First-principles data

Q: What does GGA-PBEsol give for the band of the Si-O stretch of O bonded to Hf and Si (mixed with the Hf-O stretch of O bonded to Hf and Si; one mode per cell) at the reacting site after the step O-H* + HfCp(NMe2)3 → O-Hf(C5H5)(NMe2)2* + HNMe2 on α-cristobalite SiO2(101) slab bearing 4.9 single silanols (≡Si-OH) per square nanometer of surface (1.6 nm² cell) (remark: such values missed their lab check in r2SCAN+rVV10; the product may have lower forms)?
A: The harmonic frequency ω is 1018 1/cm.